Q: What does r2SCAN+rVV10 give for a freestanding (101)-oriented tetragonal Hf0.5Zr0.5O2 (P42/nmc) thin film with a thickness of 5 cation layers (indexed on a 3.6 × 3.6 × 5.2 Å cell, Hf and Zr in alternate planes, with 3 NH3 taken up on each face per 45 Å² cell) (remark: not checked against measurements; it may have no barrier to the lower form; only metastable)?
A: The abs. IP polar displacement, cations vs. anions, film center is 0.038 Å and the out-of-plane polar displacement of cations relative to anions at the film centre (magnitude) is 0.004 Å.